Computed values

Q: What does r2SCAN give for LaMg12 (space group I4/mmm)?
A: The nearest-neighbour spacing d(Mg–Mg) is 2.95 Å and the shortest La–Mg bond length is 3.64 Å.

Q: What does r2SCAN give for SrSc4In5 (space group P4/mmm)?
A: The shortest Sc–In bond length is 3.08 Å and the shortest Sr–In bond length is 3.47 Å.

Q: What does r2SCAN give for ZnRuTaO6 (space group P42nm)?
A: The shortest Ru–O bond length is 1.94 Å, the shortest Ta–O bond length is 1.96 Å and the shortest Zn–O bond length is 2.06 Å.

Q: What does r²SCAN+rVV10 give for C9H6Cu3O9 (space group P21/m)?
A: The shortest H–O bond length is 0.96 Å, the shortest H–C bond length is 1.08 Å, the shortest C–O bond length is 1.25 Å, the nearest-neighbour spacing d(C–C) is 1.39 Å and the shortest Cu–O bond length is 1.88 Å.

Task: estimate the r2SCAN result for Sr2InSn2 (space group C2/m).
Answer: shortest In–Sn bond length 2.98 Å, nearest-neighbour spacing d(Sn–Sn) 3.01 Å and shortest Sr–Sn bond length 3.35 Å

Task: estimate the r²SCAN+rVV10 result for C14H10F2O4S2 (space group P-1).
Answer: shortest C–H bond length 1.08 Å, shortest C–F bond length 1.33 Å, nearest-neighbour spacing d(C–C) 1.36 Å, shortest C–O bond length 1.40 Å and shortest C–S bond length 1.72 Å

Task: estimate the r²SCAN+rVV10 result for KGaSb (space group Pmmn).
Answer: shortest Ga–Sb bond length 2.84 Å and shortest K–Ga bond length 3.46 Å

Q: What does r2SCAN give for YNiRhGa2 (space group P4/nmm)?
A: The shortest Ni–Ga bond length is 2.32 Å, the shortest Rh–Ga bond length is 2.47 Å and the shortest Y–Rh bond length is 3.13 Å.

Q: What does r²SCAN+rVV10 give for CsKPbBr4 (space group I4mm)?
A: The shortest Pb–Br bond length is 2.92 Å, the shortest K–Br bond length is 3.22 Å and the shortest Cs–Br bond length is 3.42 Å.

Task: estimate the r2SCAN result for Sc2NiAu3 (space group P4mm).
Answer: shortest Sc–Au bond length 2.70 Å, shortest Ni–Au bond length 2.73 Å and shortest Sc–Ni bond length 2.78 Å

Q: What does r²SCAN+U give for CsK2NpCl6 (space group P21/c)?
A: The shortest Np–Cl bond length is 2.75 Å, the shortest K–Cl bond length is 3.11 Å and the shortest Cs–Cl bond length is 3.39 Å.

Task: estimate the r2SCAN result for Rb5RuO4F2 (space group Amm2).
Answer: shortest Ru–O bond length 1.83 Å, shortest Rb–F bond length 2.75 Å and shortest Rb–O bond length 2.76 Å

Q: What does r2SCAN give for NbAgZn2 (space group P4/mmm)?
A: The shortest Ag–Zn bond length is 2.76 Å and the shortest Nb–Zn bond length is 2.82 Å.

Task: estimate the r²SCAN+rVV10 result for C7H11NO4 (space group P21).
Answer: shortest H–O bond length 0.97 Å, shortest C–H bond length 1.09 Å, shortest C–O bond length 1.24 Å and shortest C–N bond length 1.33 Å

Task: estimate the r2SCAN result for BaHfS3 (barium hafnium sulfide) (space group P4/mbm).
Answer: shortest Hf–S bond length 2.51 Å and shortest Ba–S bond length 3.23 Å

Task: estimate the r2SCAN result for Zr5In2Ge2 (space group Cmce).
Answer: nearest-neighbour spacing d(Ge–Ge) 2.64 Å, shortest Zr–Ge bond length 2.70 Å and shortest Zr–In bond length 2.94 Å

Q: What does r²SCAN+rVV10 give for RbInThBr6 (space group P-31c)?
A: The shortest Th–Br bond length is 2.84 Å, the shortest In–Br bond length is 3.25 Å and the shortest Rb–Br bond length is 3.39 Å.

Task: estimate the r²SCAN+rVV10 result for Rb2HgPaCl6 (space group R3).
Answer: shortest Pa–Cl bond length 2.65 Å, shortest Rb–Cl bond length 3.24 Å and shortest Hg–Cl bond length 3.54 Å

Task: estimate the r²SCAN+rVV10 result for Fr2NbAtBr5 (space group I4mm).
Answer: shortest Nb–Br bond length 2.58 Å, shortest Nb–At bond length 2.91 Å and shortest Fr–Br bond length 3.89 Å

Q: What does r2SCAN give for CaMgSn (space group P-62m)?
A: The shortest Mg–Sn bond length is 2.94 Å and the shortest Ca–Sn bond length is 3.28 Å.

Task: estimate the r2SCAN result for Cr2AlB2 (space group P4/mbm).
Answer: nearest-neighbour spacing d(B–B) 1.78 Å, shortest Cr–B bond length 2.18 Å and shortest Al–B bond length 2.24 Å

Q: What does r2SCAN give for Zr2AlSi (space group Amm2)?
A: The shortest Al–Si bond length is 2.50 Å, the shortest Zr–Al bond length is 2.80 Å and the shortest Zr–Si bond length is 2.80 Å.

Task: estimate the r2SCAN result for Li2HoIO6 (space group R-3).
Answer: shortest I–O bond length 1.88 Å, shortest Li–O bond length 1.96 Å and shortest Ho–O bond length 2.25 Å

Q: What does r²SCAN+U give for Nd2ScCrO6 (space group P21/c)?
A: The shortest Cr–O bond length is 1.99 Å, the shortest Sc–O bond length is 2.08 Å and the shortest Nd–O bond length is 2.36 Å.